DFT results

An In atom (bonded to 6 O; 3.71 Å from the defect) at interstitial H (charge +1; as a hydroxyl; nearest metals In at 2.5 Å, In at 2.7 Å, Ga at 2.7 Å, Ga at 2.9 Å and In at 3.1 Å) in amorphous InGaZnO4 was studied in r2SCAN (remark: such values missed their lab check, which had only other elements; a learned potential made the glass), where its quadrupole coupling C_Q of ¹¹⁵In equals 216 MHz and its field-gradient asymmetry η equals 0.84.